DFT results

Calculations on Be4S3O (P-43m) with hybrid DFT (HSE06) yield a computed band gap of 3.52 eV.

Calculations on In4Al3Sb3As4 (R3m) (on the lattice of In4Ga3Sb3As4) with DFT (r2SCAN) yield a computed band gap of 0.00 eV.

Calculations on trigonal Co9TiTa2 (P-3m1) (+1.5% equibiaxial strain in (0001)) with EAM (force field) (remark: without LO-TO splitting) yield a maximum zone-center phonon frequency (no LO-TO splitting) of 325 1/cm.

Calculations on tetragonal Al3Mn4Si (P4/mmm) with DFT (LDA) yield an average DOS within approximately ±0.2 eV of the Fermi level of 0.999 states/eV per atom, a spin polarization around the Fermi energy of -42.57 % and a largest local spin magnetic moment μ_spin of 1.807 μB.

With optPBE-vdW, we obtain for rhombohedral Ga2MgSr (R3m) an E_form of -0.26 eV atom⁻¹.

With vdW-DF-C09, we obtain for hexagonal SnTi (P63/mmc) a lowest zone-centre optic mode frequency (negative when imaginary) of 121.2 1/cm.

Calculations on trigonal AlGaInN3 (P3m1) with DFT (r2SCAN) yield an atomic volume of 12.4 Å³/atom.

Calculations on orthorhombic ordered Fe3Ga1.5Al0.5V (Immm) with DFT (r2SCAN) (remark: doubtful) yield a magnetic moment of 0.09 μ_B/atom.

Calculations on tetragonal AgRu2Mg3 (P4/mmm) with SevenNet-l3i5 (machine-learned potential) yield an atomic volume of 16.3 Å³/atom.

Calculations on Sc2PtAg (P4/mmm) with PET-OMat-S (machine-learned potential) yield an E_form of -0.77 eV atom⁻¹.

Calculations on BaGe2Sn3 (P6/mmm) with SevenNet-0 (machine-learned potential) yield an elastic tensor component C44 of 8.55 GPa, a Poisson's ratio (Hill) of 0.402, a vL (polycrystal) of 2.910 km s⁻¹, a transverse wave speed cT in a polycrystalline solid of 1.178 km s⁻¹ and an elastic-constant Debye temperature TD of 129.3 K.

With LMBJ, we obtain for Ag2CdSnTe3Se (Cm) a computed band gap of 0.43 eV.

With EAM (force field), we obtain for orthorhombic Ni2CuTa4 (Cmmm) (remark: without LO-TO splitting) a maximum zone-center phonon frequency (no LO-TO splitting) of 332 1/cm.

With hybrid DFT (HSE06), we obtain for tetragonal Ga2CuTa (P4/mmm) an elastic tensor component C13 of 102.5 GPa, an elastic tensor component C33 of 271.1 GPa, an elastic tensor component C44 of 85.42 GPa, a Poisson's ratio (Hill) of 0.264, a vL (polycrystal) of 4.988 km s⁻¹ and a transverse wave speed cT in a polycrystalline solid of 2.825 km s⁻¹.

With DFT (r2SCAN), we obtain for cubic BeNaRb2F6 (Fm-3m) (remark: doubtful: the average over energy may be far from the value at the Fermi level itself, and can even change the other way) an average DOS within approximately ±0.2 eV of the Fermi level of 1.387 states/eV per atom.

Calculations on 1T-HfTe2 (P-3m1) with vdW-DF-cx yield a computed band gap of 0.00 eV.

With PBEsol+DMFT, we obtain for trigonal ordered Ti0.5Hf0.5S0.5Se1.5 (P3m1) a maximum dynamically screened moment of a d shell in the paramagnetic state of 0.067 μB, a maximum equal-time d-shell moment of 1.453 μB and a ratio of the quasiparticle effective mass to the band mass of 1.084.

Calculations on orthorhombic NiV5 (Cmmm) (under 1.5 GPa) with N12 yield an atomic volume of 12.4 Å³/atom.

Calculations on tetragonal CuSrAsF (P4/nmm) with hybrid DFT (HSE06) yield a computed band gap of 0.00 eV.

Calculations on Fe2SnGe (P4/mmm) with hybrid DFT (HSE06) (remark: without LO-TO splitting) yield a maximum zone-center phonon frequency (no LO-TO splitting) of 306 1/cm.

Calculations on trigonal ZnCd2S2Te (P3m1) with PET-OMAD-S (machine-learned potential) yield an incompressibility of 53 GPa.

With DFT (PBEsol), we obtain for tetragonal ordered Ba0.8Ca0.2Te (I4/mmm) a lowest zone-centre optic mode frequency (negative when imaginary) of 25.18 1/cm, an average electronic part of the relative permittivity of 6.402 and a long-wavelength refractive index n∞ averaged over polarisation directions of 2.530.

With OFR2, we obtain for LaCo2PtAl2 (Cccm) (remark: doubtful: the cell and its end members may not have kept one structure) an alloy formation enthalpy from the P6/mmm parent compounds LaPt3Al2 and LaCo3Al2 of -25.36 meV atom⁻¹.

Calculations on rhombohedral Cu3Ni2 (R-3m) with DFT (PBEsol) yield an average DOS within approximately ±0.2 eV of the Fermi level of 0.670 states/eV per atom, a spin polarization around the Fermi energy of -12.92 % and a largest local spin magnetic moment μ_spin of 0.165 μB.

Calculations on rhombohedral FeLu2KSe6 (R-3) with DFT (PBEsol) yield an average DOS within approximately ±0.2 eV of the Fermi level of 0.722 states/eV per atom, a spin polarization around the Fermi energy of -40.19 % and a largest local spin magnetic moment μ_spin of 1.877 μB.

Calculations on monoclinic SrSe3 (Pc) with DFT (r2SCAN) (remark: doubtful) yield an average electronic part of the relative permittivity of 7.302 and a long-wavelength refractive index n∞ averaged over polarisation directions of 2.702.

Calculations on Sr2AlNbO6 (Fm-3m) (+0.5% biaxial strain in the (110) plane) with DFT (LDA) yield an atomic volume of 11.5 Å³/atom.

Calculations on hcp Zn (P63/mmc) with DFT (r2SCAN) yield an average DOS within approximately ±0.4 eV of the Fermi level of 0.229 states/eV per atom, a free-carrier plasma energy averaged over all directions of 8.589 eV, a ħω_p,ab of 7.872 eV, a bare c-axis plasma frequency ωp,c of 9.869 eV, a bulk resistivity × MFP, directional mean of 9.356 10⁻¹⁶ Ω m² and a basal-plane ρλ of 10.81 10⁻¹⁶ Ω m². Measurements on it find a plasma energy of 10 eV and a plasma energy of 10.01 eV.

With WC, we obtain for GaO (F-43m) an average DOS within approximately ±0.2 eV of the Fermi level of 0.359 states/eV per atom, a Fermi-surface average of vF of 6.107 10⁵ m/s and an energy difference ΔE with respect to the Immm phase of 490.7 meV atom⁻¹.

With DFT (r2SCAN), we obtain for monoclinic PtHf (P21/m) an E_form of -1.22 eV atom⁻¹. When PtHf (phase not stated) is measured, the formation enthalpy is -226.7 kJ/mol (crystal structure not reported).

With B1WC, we obtain for monoclinic Al2InAs2Sb (Pm) (in the GaAl2As2Sb lattice) a computed band gap of 1.16 eV.

With DFT (r2SCAN), we obtain for CuNiGe3O8 (Cm) (-1.5% biaxial strain in the (100) plane) (remark: doubtful: two programs disagree under PBEsol) an E_strain of 6.524 meV atom⁻¹.